Relaxed structures from a DFT study of In on Hf's site next to S on O's site in HfO2 (P21/c)

They can include metastable forms and reference structures, such as a clean host or a free molecule. Learned potentials proposed many of the starting structures, and made any amorphous part.

A periodic cell (Hf47InO95S, charge +3), relaxed in r2SCAN:
144
Lattice="-4.2421 10.3633 -5.2226 4.2421 10.3633 5.2226 11.0983 -5.1817 -5.2226" pbc="T T T"
Hf 7.731 7.672 -8.962
O 6.169 6.49 -8.059
O 6.573 3.816 -7.826
O 6.68 9.147 -7.757
In 8.128 5.138 -7.466
O 8.507 1.704 -7.057
O 3.432 6.852 -7.021
O 8.468 7.092 -6.998
Hf 5.139 7.97 -6.832
Hf -0.025 7.966 -6.742
Hf 7.319 0.25 -6.293
Hf 2.221 5.381 -6.317
Hf 2.201 10.525 -6.298
Hf 7.32 10.589 -6.306
O 3.925 9.466 -6.054
O 9.063 9.555 -6.067
O 9.018 -0.846 -6.036
O -1.196 9.48 -5.99
O 9.133 4.222 -5.919
O 4.138 4.31 -5.902
O 10.875 -3.826 -5.369
O 0.667 6.501 -5.358
O 10.864 1.317 -5.322
O 5.846 1.687 -5.308
O 10.819 6.503 -5.327
O 0.61 11.675 -5.309
O 5.719 11.694 -5.336
O 10.855 11.682 -5.327
S 6.819 5.274 -5.233
O 5.742 6.48 -5.228
O 1.128 9.011 -5.108
O 6.217 8.992 -5.125
O 8.047 0.85 -4.385
O 2.884 6.015 -4.365
O 2.907 11.189 -4.4
O 8.021 11.199 -4.388
O 7.899 5.946 -4.281
O -2.25 11.148 -4.257
Hf 4.625 10.142 -4.157
Hf 9.77 10.137 -4.157
Hf -0.385 10.153 -4.155
Hf 9.726 15.358 -4.176
Hf 9.773 -0.191 -4.138
Hf 9.889 4.915 -4.116
Hf 4.493 4.954 -3.962
Hf 12.03 2.344 -3.687
Hf 1.755 7.57 -3.687
Hf 11.98 7.573 -3.7
Hf 1.773 12.749 -3.691
Hf 6.805 12.723 -3.735
Hf 11.957 12.667 -3.733
Hf 6.933 2.318 -3.556
Hf 6.835 7.723 -3.555
O -1.574 13.803 -3.491
O 8.5 13.85 -3.481
O 8.596 -1.715 -3.417
O 3.435 3.404 -3.36
O 8.574 3.487 -3.404
O 3.507 8.598 -3.426
O 8.62 8.588 -3.447
O 3.515 13.794 -3.446
O -1.737 8.764 -3.314
O 5.308 1.214 -2.688
O 10.412 1.277 -2.719
O 0.191 6.435 -2.739
O 5.297 6.439 -2.671
O 10.384 6.437 -2.721
O 0.179 11.609 -2.712
O 5.265 11.603 -2.722
O 10.396 11.583 -2.729
O 5.329 16.788 -2.708
O 5.793 -1.29 -2.482
O 0.681 3.921 -2.505
O 5.788 3.891 -2.54
O 10.924 3.927 -2.512
O 0.666 9.094 -2.517
O 5.785 9.126 -2.482
O 10.909 9.115 -2.491
O 0.715 14.3 -2.522
O 5.817 14.288 -2.492
O 7.642 1.689 -1.764
O 12.715 1.753 -1.768
O 2.475 6.932 -1.772
O 12.701 6.939 -1.803
O 2.485 12.112 -1.789
O 7.553 12.099 -1.827
O 2.507 17.27 -1.817
O 2.474 1.709 -1.724
O 7.594 6.985 -1.732
Hf 9.239 13.12 -1.671
Hf -0.911 2.816 -1.535
Hf 4.207 2.768 -1.487
Hf 9.368 2.824 -1.51
Hf -0.831 7.914 -1.497
Hf 4.19 7.988 -1.486
Hf 9.359 8.017 -1.495
Hf -0.874 13.196 -1.538
Hf 4.227 13.165 -1.525
Hf 1.298 0.182 -1.076
Hf 1.344 5.375 -1.092
Hf 6.448 5.402 -1.072
Hf 11.547 5.424 -1.095
Hf 1.329 10.593 -1.085
Hf 6.407 10.591 -1.057
Hf 1.343 15.757 -1.102
O 13.283 4.36 -0.857
O 3.088 4.349 -0.848
O 8.167 4.337 -0.83
O 3.052 9.526 -0.824
O 8.194 9.581 -0.832
O 3.075 14.69 -0.829
O 4.866 6.525 -0.091
O 9.974 6.563 -0.098
O 4.849 11.702 -0.097
O 5.38 3.832 0.087
O 0.235 3.88 0.08
O 10.456 3.857 0.09
O 0.322 9.004 0.134
O 5.357 9.038 0.113
O 10.459 9.106 0.137
O 0.258 14.213 0.106
O 5.399 14.197 0.108
O 0.238 19.379 0.1
O 2.067 6.008 0.824
O 7.168 6.034 0.824
O 12.268 6.07 0.789
O 2.037 11.218 0.822
O 7.171 11.244 0.822
O 2.116 16.442 0.778
Hf 3.819 4.977 1.082
Hf 8.896 4.976 1.089
Hf 8.858 10.141 1.117
Hf 3.768 10.15 1.095
Hf 3.807 15.315 1.068
Hf 5.988 7.558 1.526
Hf 11.105 7.575 1.532
Hf 5.952 12.716 1.55
O 2.645 8.604 1.79
O 7.73 8.644 1.796
O 2.617 13.819 1.777
O 4.431 6.442 2.513
O 4.411 11.608 2.502
O 4.936 9.111 2.724
Hf 3.357 7.991 3.702

A periodic cell (Hf47InO95S, charge +1), relaxed in r2SCAN:
144
Lattice="-4.2421 10.3633 -5.2226 4.2421 10.3633 5.2226 11.0983 -5.1817 -5.2226" pbc="T T T"
In 7.632 7.821 -9.01
O 6.09 6.44 -7.856
O 6.598 3.841 -7.702
O 6.613 9.171 -7.713
O 8.472 1.728 -7.024
O 8.669 6.767 -7.048
O 3.335 6.933 -6.997
Hf 5.047 2.783 -6.748
Hf -0.033 8.019 -6.723
Hf 5.08 7.975 -6.734
Hf 7.27 0.219 -6.324
Hf 7.219 5.31 -6.289
Hf 2.187 5.4 -6.316
Hf 2.23 10.592 -6.332
Hf 7.296 10.588 -6.31
O 8.971 -0.864 -6.052
O 3.913 4.313 -6.024
O 9 4.267 -6.024
O 9.01 9.438 -6.038
O 3.935 9.532 -6.048
O -1.215 9.613 -5.9
O 10.915 -3.856 -5.388
O 5.705 1.345 -5.326
O 10.837 1.371 -5.338
O 0.618 6.513 -5.328
O 5.707 6.506 -5.297
O 10.87 6.55 -5.335
O 0.621 11.67 -5.309
O 5.737 11.703 -5.34
O 10.852 11.725 -5.33
O 6.221 3.854 -5.099
O 1.198 8.978 -5.135
O 6.232 9.02 -5.111
O 8.063 6.089 -4.477
O 8.011 0.893 -4.42
O 2.92 5.997 -4.391
O 2.923 11.206 -4.398
O 8.054 11.231 -4.427
Hf 9.766 4.976 -4.151
Hf 9.704 -0.168 -4.145
Hf 4.644 4.954 -4.109
Hf -0.204 10.074 -4.089
Hf 4.664 10.142 -4.134
Hf 9.76 10.139 -4.133
Hf 9.784 15.349 -4.099
Hf 6.857 2.395 -3.683
Hf 11.971 2.385 -3.716
Hf 1.8 7.506 -3.688
Hf 6.869 7.55 -3.699
Hf 11.978 7.556 -3.695
Hf 6.868 12.738 -3.714
Hf 12.008 12.722 -3.697
Hf 1.808 12.757 -3.7
O -1.495 8.481 -3.509
O 8.581 -1.714 -3.424
O 3.483 3.424 -3.4
O 8.576 3.497 -3.409
O 3.511 8.606 -3.444
O 8.582 8.651 -3.407
O -1.548 13.8 -3.411
O 3.519 13.815 -3.435
O 8.576 13.83 -3.436
S -2.392 10.914 -3.177
O 5.296 1.269 -2.708
O 10.397 1.29 -2.734
O 0.213 6.411 -2.712
O 5.301 6.431 -2.71
O 10.409 6.434 -2.724
O 0.282 11.616 -2.708
O 5.293 11.622 -2.732
O 10.402 11.589 -2.726
O 5.27 16.832 -2.711
O 5.781 -1.237 -2.499
O 0.684 3.913 -2.519
O 5.782 3.926 -2.487
O 10.919 3.934 -2.508
O 0.749 9.089 -2.492
O 5.8 9.109 -2.497
O 10.899 9.09 -2.507
O 0.739 14.313 -2.494
O 5.812 14.308 -2.51
O 7.616 1.747 -1.798
O 12.722 1.718 -1.807
O 2.518 6.913 -1.79
O 7.619 6.888 -1.81
O 12.727 6.902 -1.809
O 2.521 12.125 -1.773
O 7.592 12.069 -1.819
O 2.479 17.338 -1.757
O 2.454 1.73 -1.704
Hf -0.915 2.826 -1.55
Hf 4.204 2.793 -1.5
Hf 9.346 2.83 -1.527
Hf -0.899 7.972 -1.533
Hf 4.241 7.982 -1.526
Hf 9.328 7.985 -1.521
Hf -0.771 13.248 -1.519
Hf 4.246 13.175 -1.523
Hf 1.249 0.165 -1.191
Hf 1.318 5.405 -1.099
Hf 6.439 5.391 -1.083
Hf 11.562 5.398 -1.084
Hf 1.355 10.597 -1.069
Hf 6.429 10.571 -1.083
Hf 1.355 15.79 -1.077
O 3.042 4.326 -0.815
O 8.161 4.325 -0.798
O 13.306 4.329 -0.801
O 3.069 9.512 -0.833
O 8.144 9.481 -0.786
O 3.081 14.718 -0.838
O 4.875 6.513 -0.111
O 9.99 6.518 -0.107
O 4.87 11.695 -0.119
O 0.146 3.964 0.011
O 5.357 3.835 0.112
O 10.48 3.853 0.1
O 5.362 9.017 0.117
O 10.458 9.035 0.115
O 0.245 9.057 0.098
O 0.263 14.241 0.107
O 5.37 14.198 0.108
O 0.308 19.44 0.144
O 2.042 6.033 0.815
O 7.183 6.056 0.83
O 12.303 6.06 0.817
O 2.064 11.22 0.819
O 7.166 11.228 0.83
O 2.043 16.358 0.833
Hf 3.782 4.978 1.076
Hf 8.916 4.981 1.089
Hf 3.776 10.14 1.063
Hf 8.893 10.158 1.096
Hf 3.797 15.326 1.081
Hf 6.005 7.55 1.521
Hf 11.111 7.567 1.527
Hf 5.994 12.743 1.526
O 2.613 8.623 1.788
O 2.618 13.802 1.777
O 7.689 8.686 1.862
O 4.437 6.445 2.499
O 4.426 11.606 2.463
O 4.903 9.105 2.71
Hf 3.321 7.973 3.7

A periodic cell (Hf47InO95S, charge -1), relaxed in r2SCAN:
144
Lattice="-4.2421 10.3633 -5.2226 4.2421 10.3633 5.2226 11.0983 -5.1817 -5.2226" pbc="T T T"
In 7.687 7.863 -8.791
O 6.039 6.461 -7.879
O 6.669 3.909 -7.735
O 6.558 9.236 -7.673
O 8.464 1.755 -6.996
O 3.313 6.954 -6.981
Hf 5.1 2.836 -6.762
O 8.378 7.141 -6.655
Hf -0.022 7.993 -6.743
Hf 5.071 7.978 -6.722
Hf 7.33 5.449 -6.357
Hf 7.281 0.223 -6.321
Hf 2.189 5.398 -6.307
Hf 2.213 10.59 -6.32
Hf 7.296 10.619 -6.279
O 8.991 -0.85 -6.052
O 9.067 4.366 -6.096
O 3.918 4.331 -6.034
O -1.155 9.531 -6.02
O 3.926 9.542 -6.039
O 9.067 9.616 -6.041
O 10.72 -3.935 -5.51
O 5.712 1.348 -5.335
O 10.836 1.347 -5.333
O 0.617 6.502 -5.321
O 5.715 6.52 -5.303
O 10.857 6.508 -5.311
O 0.615 11.674 -5.309
O 5.727 11.721 -5.326
O 10.854 11.672 -5.33
O 6.234 3.854 -5.129
O 1.2 8.972 -5.134
O 6.222 9.036 -5.093
O 7.996 0.863 -4.405
O 2.933 6.006 -4.393
O 2.912 11.209 -4.386
O 8.03 11.231 -4.368
O 7.983 5.943 -4.332
Hf 9.709 -0.18 -4.139
Hf 4.679 4.96 -4.135
Hf 9.755 4.969 -4.14
Hf -0.263 10.062 -4.103
Hf 4.658 10.152 -4.126
Hf 9.768 10.164 -4.132
Hf 9.833 15.385 -4.144
S -2.5 10.933 -3.9
Hf 6.853 2.398 -3.706
Hf 11.974 2.383 -3.708
Hf 1.792 7.504 -3.684
Hf 6.882 7.545 -3.716
Hf 11.972 7.548 -3.695
Hf 12.006 12.732 -3.712
Hf 1.761 12.753 -3.674
Hf 6.886 12.771 -3.689
O 8.608 3.419 -3.456
O -1.48 8.455 -3.497
O 8.611 8.608 -3.457
O 8.572 -1.721 -3.425
O 3.492 3.438 -3.408
O 3.506 8.608 -3.437
O 3.507 13.799 -3.441
O 8.603 13.845 -3.432
O -1.519 13.876 -3.342
O 5.292 1.265 -2.716
O 10.388 1.308 -2.735
O 0.214 6.399 -2.7
O 5.3 6.433 -2.715
O 10.384 6.439 -2.724
O 0.226 11.597 -2.689
O 5.307 11.626 -2.725
O 10.418 11.626 -2.726
O 5.284 16.802 -2.722
O 5.785 -1.238 -2.507
O 0.685 3.904 -2.499
O 5.794 3.927 -2.5
O 10.899 3.946 -2.51
O 0.746 9.083 -2.493
O 5.801 9.114 -2.497
O 10.897 9.114 -2.506
O 0.757 14.3 -2.486
O 5.799 14.302 -2.499
O 7.597 1.756 -1.789
O 12.686 1.76 -1.788
O 2.517 6.896 -1.782
O 7.59 6.943 -1.776
O 12.676 6.931 -1.802
O 2.515 12.101 -1.776
O 7.605 12.119 -1.786
O 2.489 17.291 -1.779
O 2.477 1.721 -1.746
Hf -0.914 2.797 -1.526
Hf 4.208 2.797 -1.508
Hf 9.336 2.817 -1.534
Hf -0.895 7.976 -1.531
Hf 4.238 7.988 -1.526
Hf 9.333 7.986 -1.528
Hf -0.915 13.196 -1.465
Hf 4.234 13.169 -1.523
Hf 1.281 0.183 -1.139
Hf 1.315 5.382 -1.073
Hf 6.439 5.403 -1.094
Hf 11.554 5.395 -1.077
Hf 1.332 10.587 -1.069
Hf 6.446 10.589 -1.097
Hf 1.332 15.755 -1.084
O 3.042 4.309 -0.794
O 8.169 4.346 -0.836
O 13.246 4.304 -0.82
O 3.064 9.507 -0.829
O 8.174 9.522 -0.83
O 3.076 14.697 -0.822
O 4.877 6.526 -0.112
O 9.966 6.524 -0.107
O 4.875 11.697 -0.127
O 5.364 3.836 0.105
O 0.162 3.899 0.074
O 10.463 3.856 0.109
O 0.251 9.028 0.101
O 5.371 9.027 0.108
O 10.464 9.03 0.108
O 0.238 14.199 0.116
O 5.369 14.199 0.116
O 0.208 19.301 0.052
O 2.048 6.033 0.828
O 7.163 6.027 0.827
O 12.279 6.041 0.827
O 2.064 11.217 0.822
O 7.168 11.213 0.829
O 2.038 16.346 0.844
Hf 3.809 4.978 1.098
Hf 8.9 4.972 1.084
Hf 3.789 10.14 1.072
Hf 8.902 10.154 1.087
Hf 3.788 15.312 1.096
Hf 6.005 7.556 1.523
Hf 11.113 7.557 1.523
Hf 6.003 12.737 1.525
O 2.616 8.627 1.784
O 7.728 8.629 1.793
O 2.616 13.788 1.777
O 4.442 11.613 2.446
O 4.43 6.444 2.504
O 4.919 9.099 2.704
Hf 3.328 7.975 3.702
